At the r2SCAN+rVV10 level, ordered Sn0.5Ge0.5O2 (#60) shows a V/N of 10 Å³/atom.
According to r2SCAN+rVV10, YBi2SbTe6 (#160) has a V/N of 34 Å³/atom.
According to r2SCAN+rVV10, Bi2GaSnTe6 (#11) has a V/N of 33 Å³/atom.
According to r2SCAN+rVV10, MgZnBeS3 (#4) has a V/N of 18 Å³/atom.
According to r2SCAN+rVV10, MgAu2S2 (#88) has a V/N of 28 Å³/atom.
At the DFT-r2SCAN level, Sc5C2 (P-3m1) (no spin) shows a V/N of 19 Å³/atom.
According to optB86b-vdW, Ba2Pd (#164) has a V/N of 44 Å³/atom.
According to r2SCAN+rVV10, AgInZrTe4 (#62) has a V/N of 30 Å³/atom.
At the r2SCAN+rVV10 level, AgAu4Zn2Al (P4/mmm) shows a V/N of 16 Å³/atom.